First-principles data

[optB88-vdW//rev-vdW-DF2] Al(CH3CH(CH2)CH3)2Br on Al-terminated Al3Ti(110) (remark: the same calculation in rev-vdW-DF2 missed its lab check; some starts fell apart, so it may be short-lived): E_ad (negative = bound) = -1.44 eV, E_form using solid Al and HBr, CH4 and H2 gases as references = 2.34 eV
[HSE06 on r2SCAN geometries] low-density a-InGaZnO4 model with ρ = 4.75 g·cm⁻³, O atom (bonded to 3 In and 1 Ga; 3.97 Å from the defect) at an O vacancy (charge 0; the missing O was bonded to 3 In and 1 Ga; nearest metals In at 2.0 Å, Ga at 2.0 Å, In at 2.2 Å, In at 2.5 Å and Zn at 3.5 Å) (remark: such values missed their lab check; a learned potential made the glass): ¹⁷O QCC (C_Q) = 1.97 MHz
[r2SCAN+rVV10] lutetium-doped zinc blende Al0.83Sc0.17N, 12.5 at.% on the cation sublattice, no applied stress, one SQS realization with cell contents Al34Sc8Lu6N48: Al effective coordination number = 4.0, mean interatomic distance from Al to its bonded neighbors = 1.913 angstrom, Sc effective coordination number = 4.0, mean interatomic distance from Sc to its bonded neighbors = 2.071 angstrom, Lu effective coordination number = 4.0, mean interatomic distance from Lu to its bonded neighbors = 2.145 angstrom
[r2SCAN+rVV10//rev-vdW-DF2] C2H6* dissociation to C2H5* + H* at the (10-11) surface of ruthenium (remark: the same calculation in rev-vdW-DF2 missed its lab check): activation energy from the adsorbed reactant = 0.50 eV, apparent activation barrier, referenced to the gas-phase reactant = 0.02 eV
[r2SCAN+rVV10] amorphous organosilicate dielectric (SiCOH) averaging 0.67 methyl groups per silicon atom (simulated as Si27C18O45H54), reaction Si-O + H2O → Si-OH + H-O of one molecule with one Si-O bond, initial state with the molecule beside one typical 1.63 Å bond, which joins the target Si (neighbors: 3 O, 1 C) to the leaving O (neighbors: 2 Si, bond angle 145°) (remark: the glass is a bond-switching model): attacked-Si Bader charge = 3.15 e, Bader effective charge of the departing O atom = -1.64 e, Bader charge on the O atom of the molecule = -1.24 e, Bader charge of the transferred hydrogen = 0.62 e
[RPBE//r2SCAN+rVV10] H-covered GaN(0001), strained by +1.5% in its plane, reaction H* + H* → H2(g) (recombinative desorption) at two neighbouring top atoms (Ga-H and Ga-H), 0.75 ML H coverage, 1.08 nm² surface cell (remark: not checked against measurements): E_rxn to fully separated products = 1.96 eV, ΔE(ads. products), pre-desorption reaction energy = 2.01 eV, E_des of the gaseous product = -0.05 eV
[optB88-vdW//r2SCAN+rVV10] Mo(110) (clean surface), reaction [CH3O3S]* + MoCl5 → Cl* + [CH3O3S]MoCl4* at a full inhibitor layer of methanesulfonic acid (bound by MeSO3H → CH3SO3* + ½ H2; 5.9 per nm²), less one molecule per cell,, 1.54 nm² supercell (remark: not checked against measurements; the reference layer relaxed to a lower form): reaction energy to the adsorbed products, relative to the separated reactants = -1.63 eV
[PBEsol] Co in P63/mmc, free-standing 0.99 nm thick (0001) film, 5 atomic layers, 300 K, current along [1-100] (remark: not checked against measurements; a lower magnetic state may have been missed): conductance per unit width in the ballistic limit (Fermi energy shifted by -0.2 eV) = 15.6 G₀/nm, conductance per unit width in the ballistic limit (Fermi energy shifted by -0.1 eV) = 16.3 G₀/nm, conductance per unit width in the ballistic limit (Fermi energy shifted by +0.1 eV) = 15.2 G₀/nm, conductance per unit width in the ballistic limit (Fermi energy shifted by +0.2 eV) = 15.5 G₀/nm
[HSE06//r2SCAN+rVV10] Cl-terminated Si(111) (one Cl per top Si atom) with 7.8 Cl per nm² replaced by F, reaction Cl(surface) + HF(g) → F(surface) + HCl(g), 1.15 nm² surface cell (remark: r2SCAN+rVV10 missed its lab check on metals): mean reaction energy between zero coverage and this coverage = -0.20 eV, mean differential reaction energy over the coverage step from 5.2 per nm² to this coverage = -0.17 eV
[PBEsol + Boltzmann transport with a constant mean free path] BeAu2 in I4/mmm, structure optimized with r2SCAN (remark: the same calculation in r2SCAN missed its lab check; the mean Hall coefficient's sign depends on the scattering that is assumed): low-field Hall coefficient R_0 for H ∥ a at T = 295 K = -0.396 ×10⁻¹⁰ m³/C, weak-field ordinary Hall constant at 295 K for a c-axis field (positive if hole-like) = 0.349 ×10⁻¹⁰ m³/C, direction-averaged ordinary low-field Hall coefficient R_H at 295 K (negative for electrons) = -0.148 ×10⁻¹⁰ m³/C
[ωB97M-V/C-PCM//B3LYP-D4] the aqueous cleavage of the Ge-Ge bond of GeH2(GeH3)-GeH3 (a cluster model of germanium) by H3PO4, 3 further explicit waters, etchant at 1 mol/L, an alternative to the lowest path found, direct path with no adduct (remark: this method missed its lab check; ωB97M-V's barriers for Ge and SiGe are far above those from measured etch rates): Gibbs free energy barrier at 25 °C (largest rise from the reactants or any preceding minimum) = 181.5 kJ mol⁻¹
[PBE0-D3(BJ)] gaseous Cu(Me-amd), Me-amd: N,N'-dimethylacetamidinato: dipole moment of the molecule, μ = 0.30 D, E(HOMO) = -5.13 eV, theoretical HOMO–LUMO gap = 3.56 eV, E_ZPVE = 341.4 kJ mol⁻¹, S°(298 K) = 403 J/(mol K), harmonic wavenumber of the most intense infrared absorption = 1577 cm-1
[r2SCAN-D4//ωB97X-D3(BJ)] the gas-phase dissociation SiMe2F2 → SiMeF2 + CH3 (remark: not checked against measurements): bond cleavage energy at 0 K = 3.87 eV
[r2SCAN-D4//ωB97X-D3(BJ)] gaseous Ru(OH)⁻, quintet, anion of: hydroxoruthenium (remark: the triplet is spin-contaminated, so the true gap may differ much; a ground state's spin is unsure): triplet–quintet electronic energy gap, E(triplet) − E(quintet) = 0.23 eV
[r2SCAN-D4/SMD//B3LYP-D4 with no outer waters] aqueous conversion of [Hg(C2H3O2)(H2O)3]⁺ (roughly trigonal bipyramidal, singlet, ligand bound by 2 carboxyl O) to [Hg(C2H3O2)(H2O)4]⁺ (square pyramidal, singlet, ligand bound by 1 carboxyl O), balanced by liquid water; ligand, in any protonation state: acetate (remark: not checked against measurements): change in standard Gibbs free energy at 25 °C = 4.2 kJ mol⁻¹
[ωB97M-V//ωB97X-D3(BJ)] gas-phase dissociative ionization e⁻ + SiMe2(NMe2) → SiMe2 + NMe2⁺ + 2 e⁻ (remark: not checked against measurements; a ground state's spin is unsure; the ion is taken intact, though it has a lower isomer): thermochemical onset at 0 K = 11.59 eV
[rev-vdW-DF2//r2SCAN+rVV10] hydroxylated monoclinic ZrO2(-111), with 4.5 bridging OH per nm², reaction O-H* + HfCp(OMe)3 → O-Hf(OMe)3* + CpH (HfCp(OMe)3 = (cyclopentadienyl)trimethoxohafnium), 1.33 nm² cell (remark: r2SCAN+rVV10 missed its lab check on barriers; includes a rearrangement of the surface): activation energy E_a referenced to the adsorbed state = 0.73 eV
[r2SCAN] polar orthorhombic (Pca21) HfO2 with In on 6.25% of the cation sites and compensating vacancies on 1.56% of the O sites, (001) film at +2% biaxial strain, one quasi-random Hf30In2O63 cell, single domain, axis 1 the long one and 3 along the polarization as counted from fluorite (remark: not checked against measurements): elastic modulus C44 = 84 GPa, elastic modulus C55 = 61 GPa, elastic modulus C66 = 97 GPa
[transition-state theory on r2SCAN+rVV10] hydrogenated amorphous silicon nitride (SiN:H) with 20% H (modelled as Si44N62H26), reaction Si-N + H2O → Si-OH + H-N of one molecule with one Si-N bond, at one 1.8 Å bond picked as typical, with the attacked Si bonded to 4 N, and the leaving N to 3 Si at angles of 113° and 140° to the bond (remark: not checked against measurements; the glass is a bond-switching model; the attacked bond doesn't fully break; no tunnelling or back reaction): common logarithm of the preexponential factor A in s⁻¹ (T = 25 °C, zero-point contribution included) = 14.8, log₁₀ k (k in s⁻¹, from the reactant complex, 400 °C) = -2.9, common logarithm of the preexponential factor A in s⁻¹ (T = 400 °C, zero-point contribution included) = 13.7, log₁₀ k (k in s⁻¹, from the reactant complex, 900 °C) = 3.9, common logarithm of the preexponential factor A in s⁻¹ (T = 900 °C, zero-point contribution included) = 13.4
[transition-state theory on r2SCAN+rVV10 (no better than guessing on published processes)] bare Ru(0001) vs. a-Al2O3 (7.2 OH/nm²), initial uptake of RuO4 with no inhibitor, under 10 Pa of precursor (remark: this method missed its lab check on sticking probabilities; first steps on ideal surfaces, not a film's selectivity; one patch of a glass that a learned potential made; the limits are for a further step that takes 1 s or no time; the slab has a lower form; this approach missed its lab check on selectivity; uptake on Ru(0001) may be too high): lower limit of log10 r_uptake(Ru(0001)) − log10 r_uptake(Al2O3) at 150 °C = 8.5, lower limit of log10 r_uptake(Ru(0001)) − log10 r_uptake(Al2O3) at 250 °C = 7.7, lower limit of log10 r_uptake(Ru(0001)) − log10 r_uptake(Al2O3) at 350 °C = 7.1, upper limit of the common logarithm of the uptake rate on Ru(0001) divided by that on Al2O3, 150 °C = 14.5, upper limit of the common logarithm of the uptake rate on Ru(0001) divided by that on Al2O3, 250 °C = 15.1, upper limit of the common logarithm of the uptake rate on Ru(0001) divided by that on Al2O3, 350 °C = 15.5
[rev-vdW-DF2] cyclo[C(CH2)CCHCHCH] adsorbed on Si-terminated ZrSi2(021) (axes c < a < b): d_min(C–Si), adsorbate C to surface Si = 1.85 angstrom, d_min(C–Zr), adsorbate C to surface Zr = 2.40 angstrom, d_min(H–Zr), adsorbate H to surface Zr = 2.36 angstrom, longest carbon-carbon bond length in the adsorbate = 1.52 angstrom
[PBE0-D3(BJ)/SMD//B3LYP-D4] the aqueous cleavage of the Si-O bond of Si(OSiH3)(OH)F-OSiH3 (a cluster model of SiO2) by water, 3 further explicit waters, in pure water, associative path (remark: this method missed its lab check; the change with temperature is unreliable): lg(k/s⁻¹) per bond from Eyring theory in pure H2O at 80 °C = 3.1, lg(k/s⁻¹) per bond from Eyring theory in pure H2O at 160 °C = 3.3
[HSE06-D3(BJ)//r2SCAN+rVV10] a-Al2O3 (7.2 OH/nm²), reaction O-H* + MoOCl4 → O-MoOCl3* + HCl, 1.11 nm² supercell (remark: not checked against measurements; one patch of a glass that a learned potential made; the slab has a lower form): overall reaction energy, separated reactants to separated products (annealed surface) = -1.56 eV
[r2SCAN] amorphous In-Ga-Zn oxide (In:Ga:Zn = 3:1:2), O atom (bonded to 1 Ga and 3 Zn; 2.74 Å from the defect) at interstitial H (charge -1; as a hydroxyl; nearest metals Zn at 2.3 Å, Ga at 2.4 Å, Zn at 2.7 Å, In at 2.8 Å and Ga at 2.8 Å) (remark: such values missed their lab check; a learned potential made the glass; it may ionize in a larger cell; metals trap two of the electrons, and in HSE06 such forms are almost never as stable as charge +1; includes a lasting rearrangement of the glass): ¹⁷O QCC (C_Q) = -2.18 MHz, quadrupolar asymmetry parameter η_Q = 0.26
[rev-vdW-DF2] WCl2* dissociation to WCl* + Cl* at the (110) surface of tungsten (remark: this method puts whole depositions too far uphill): reaction energy with each species adsorbed separately = 0.08 eV
[HSE06-D3(BJ)//r2SCAN+rVV10] clean (10-10)-oriented InN surface, reaction Mg (adatom) + In (top layer) → Mg (top layer) + In (adatom) (an adatom's exchange into the top layer), 1.61 nm² surface cell (remark: not checked against measurements): forward activation energy = 0.82 eV, reverse barrier relative to an intermediate state = 1.80 eV
[HISS] 4H-SiC in P63mc, Mo on Si's site, on the quasi-cubic site of Si, net spin 1 μB at charge +1 and 2 μB at charge 0 (remark: such values missed their lab check): reorganization energy in charge state +1, from the optimized geometry of charge state 0 = 0.37 eV, Huang–Rhys factor S for relaxation in charge state +1 from the geometry of charge state 0 = 4.4, effective phonon frequency ħΩ for charge state +1 in the +1/0 configuration coordinate diagram = 77 meV, reorganization energy in charge state 0, from the optimized geometry of charge state +1 = 0.37 eV, Huang–Rhys factor S for relaxation in charge state 0 from the geometry of charge state +1 = 4.5, effective phonon frequency ħΩ for charge state 0 in the +1/0 configuration coordinate diagram = 76 meV
[HSE06 on r2SCAN geometries] amorphous In-Ga-Zn oxide (In:Ga:Zn = 5:1:3), O atom (bonded to 1 In, 1 Ga and 1 Zn at 1.83 to 2.15 Å), defect-free, quenched sample 3 (remark: such values missed their lab check; a learned potential made the glass): ¹⁷O QCC (C_Q) = 3.46 MHz
[HSE06] germanium-doped tetragonal-phase Hf0.5Zr0.5O2 (P42/nmc), doping level 9.38% of cation sites, no applied stress, one SQS realization with cell contents Zr15Hf14Ge3O64 (remark: the same calculation in r2SCAN+rVV10 missed its lab check; the tetragonal cell is distorted, and is tetragonal only on average; functionals disagree widely): mean strain-clamped static permittivity, electronic plus ionic = 35.7, smallest eigenvalue of the static ε_r tensor at zero strain change = 18.0, median principal value of the static relative permittivity tensor, constant strain = 41.3, greatest principal value of the static relative permittivity tensor at zero strain change = 47.6
[r2SCAN ΔSCF on HSE06 geometries] HfO2/SiO2 gate stack on Si(110), Si atom (bonded to 4 O at 1.59 to 1.63 Å; 2.4 Å into the amorphous SiO2 from the Si/SiO2 interface at the channel's upper face) in a stack (remark: atoms' shifts narrowly missed their lab check; one small model of the interface; the frozen core made Si's shifts 12% too large in test molecules; includes this model's interface dipole): Si 2p binding energy shift relative to the average inside the Si layer = 3.75 eV
[r2SCAN] O-deficient, Cd-doped monoclinic ZrO2 (P21/c), 3.12% of cation sites holding Cd and 1.56% of O sites empty for charge neutrality, no applied stress, one SQS realization with cell contents Zr31CdO63 (remark: not checked against measurements): ε_∞ (mean) = 4.82
[r2SCAN-D4//ωB97X-D3(BJ)] gaseous SeOBr, name: bromooxoselenium (remark: not checked against measurements): IE_v = 9.40 eV, adiabatic ionization energy = 9.37 eV, vertical electron affinity = 1.69 eV